First-principles data

reaction cyclo[CH2CH2CH2CH2CH2]* → cyclo[CH2CH2CH2CH2CH]* + H* on Si-terminated TiSi(210) (axes b < c < a) | optB88-vdW//rev-vdW-DF2 (remark: the same calculation in rev-vdW-DF2 missed its lab check) | activation energy from the adsorbed reactant 1.05 eV | transition-state energy referenced to the vapour-phase reactant 0.42 eV